We ran Boltzmann equation in PET-MAD, on a structure that the potential relaxed and DFT didn't on the aluminum zirconium fluoride AlZrF7 in Cmme, orthorhombic (temperature: 300) and found that its share of the lattice thermal conductivity that is tunnelling between modes at 300 K by the Boltzmann equation in a learned potential is 12 %, its share of the heat-carrying phonons' scattering that is by four-phonon collisions at 300 K by the Boltzmann equation in a learned potential is 9 % and its free path beyond which half of the heat is carried at 300 K by the Boltzmann equation in a learned potential is 12.4 nm.

We ran linear response in PBEsol on D022 HfGa3 in I4/mmm and found that its electron-phonon coupling λ is 0.27.

We ran r2SCAN+rVV10 on LiAsTe2 in C2/c, monoclinic and found that its calculated band gap is 0.33 eV.

We ran Boltzmann equation in r2SCAN on BaAl2S4 (barium thioaluminate) in I422, tetragonal (temperature: 300) and found that its mean lattice thermal conductivity at 300 K by the Boltzmann equation in r2SCAN is 4.65 W/(m K), its lattice thermal conductivity in r2SCAN at 300 K in the worst direction is 2.13 W/(m K), its ratio of the lattice thermal conductivity in r2SCAN at 300 K in the best direction to that in the worst is 4.5, its mean width of the phonons, as a share of their frequency, in r2SCAN at 300 K is 1.7 % and its share of the lattice thermal conductivity that is tunnelling between modes at 300 K by the Boltzmann equation in r2SCAN is 3 %.

When SrZnGeO4 in I-4, tetragonal is calculated with HSE06 hybrid DFT, the calculated band gap is 4.73 eV.

When Tl3AgI4 in I-43m is calculated with r2SCAN+rVV10, the net magnetic moment is 0.00 μB per atom.

When half-Heusler NbIrSn is calculated with DFT-LDA, the volume is 19.2 Å³ per atom.

We ran r2SCAN+D4 on GaPBr4Cl4 in I-4, tetragonal and found that its net magnetic moment is 0.00 μB per atom.

We ran r2SCAN+rVV10 on RaI2 (radium iodide) in Fm-3m, cubic and found that its net magnetic moment is 0.00 μB per atom.

We ran the Bethe-Salpeter equation for an X-ray absorption spectrum (on r2SCAN's bands) on CNOF5 in Cm, monoclinic and found that its cross-section at the first peak of the N K edge by the Bethe-Salpeter equation is 8.251 Mb.

We ran r2SCAN+rVV10 on Rb2ZrPdAs2 in P-4m2 and found that its density is 5.35 g/cm³, its energy above competing phases is -7 meV/atom and its cohesive energy is 3.85 eV/atom.

We ran r2SCAN meta-GGA on intermetallic LaAgBi2 in P4/nmm, tetragonal (wavelength: 633, thickness: 10) and found that its least plasma energy over polarisations is 1.53 eV, its reflectance at 633 nm is 49 %, its plasmonic quality −ε1/ε2 at 633 nm is 0.00, its lightness L* is 77, its redness a* is 0.00 and its yellowness b* is -1.

We ran DD-r2SCANH with spin-orbit coupling on CuPN2 in I-42d, tetragonal and found that its excess of the least direct gap over the band gap by DD-r2SCANH is 0.28 eV.

We ran r2SCAN meta-GGA on the potassium magnesium chloride K2MgCl4 in P21, monoclinic and found that its electronic permittivity is 2.27, its lowest optical vibration at Γ is 47 cm⁻¹ and its highest vibration at Γ, with the longitudinal shift is 413 cm⁻¹.

We ran r2SCAN meta-GGA on ZnPt(CN)4 (zinc tetracyanoplatinate) in I-4m2, tetragonal and found that its net magnetic moment is 0.00 μB per atom.

We ran HSE06 hybrid DFT on half-Heusler HfPtSn and found that its calculated least direct gap is 2.47 eV.

We ran r2SCAN meta-GGA on ThOSe (thorium oxyselenide) in P4/nmm, tetragonal and found that its net magnetic moment is 0.00 μB per atom.

We ran DFT (PBEsol) on NaY2Po3 in P-3m1, trigonal and found that its resistivity at 300 K is 73.5 μΩ cm.

When FrGeCl3 in Cmc21, orthorhombic is calculated with perturbation theory for the dielectric response (r2SCAN), the electronic permittivity behind the polarons is 3.86.

We ran G0W0@r2SCAN (with r2SCAN's spin-orbit coupling added) on Na2AsH in Cmcm, orthorhombic and found that its calculated least direct gap by G0W0 with spin-orbit coupling is 2.44 eV and its calculated excess of the least direct gap over the band gap by G0W0 with spin-orbit coupling is 0.00 eV.

We ran r2SCAN meta-GGA on the sodium mercury indium oxide NaHg2InO4 in C2/m, monoclinic (gap: HSE06, wavelength: 589, thickness: 500) and found that its calculated Kane energy of the transition across the least direct gap is 0.00 eV.

When intermetallic Lu2Rh3Pt in R-3m, rhombohedral is calculated with DFT (PBEsol), the volume is 16.9 Å³ per atom.

We ran r2SCAN with independent particles and HSE06's gap, at 589 nm on Hg2GeO4 in Fddd and found that its birefringence at 589 nm, if that lies below the direct gap is 0.178 and its refractive index at 589 nm, if that lies below the direct gap is 2.16.

We ran r2SCAN meta-GGA on Th4Si3Te2 in R-3m and found that its shear modulus is 42 GPa and its Young's modulus is 108 GPa.

When Sb(SO4)F in Cc, monoclinic is calculated with r2SCAN meta-GGA, the volume is 15.8 Å³ per atom.

When intermetallic RaBaAu in R3m, rhombohedral is calculated with anisotropic Eliashberg theory in PBEsol, the superconducting temperature by anisotropic Eliashberg theory is 0.0 K.

We ran DFT (PBE) on the lithium titanium hydride LiTi2H5 in P3m1, trigonal and found that its calculated band gap is 0.00 eV.

We ran r2SCAN meta-GGA on the potassium molybdenum selenide K2MoSe4 in P21/m, monoclinic and found that its electronic permittivity is 5.25.

When the lithium bismuth tantalum oxide LiBi2TaO6 in R3, rhombohedral is calculated with r2SCAN meta-GGA, the density is 8.73 g/cm³ and the cohesive energy is 5.16 eV/atom.

We ran HSE06 hybrid DFT on the holmium niobium oxide HoNb21O54 in P2, monoclinic (remark: 4f levels left out) and found that its calculated least direct gap is 3.53 eV.

When Tl2MoO4 in C2 is calculated with r2SCAN meta-GGA, the density is 6.91 g/cm³, the energy above competing phases is -85 meV/atom and the cohesive energy is 4.70 eV/atom.

We ran r2SCAN meta-GGA on AcNiGe2Si in I4mm, tetragonal and found that its phonon-limited resistivity at 300 K along the best direction in r2SCAN is 9.84 μΩ cm, its ratio of the highest to the lowest resistivity by direction in r2SCAN is 3.46, its phonon-limited resistivity at 77 K by Ziman's formula is 1.83 μΩ cm, its rise of the phonon-limited resistivity with temperature at 300 K in r2SCAN is 0.372 % per K, its Drude lifetime of the electrons at 300 K in r2SCAN is 16.4 fs and its plasma energy in r2SCAN is 4.82 eV.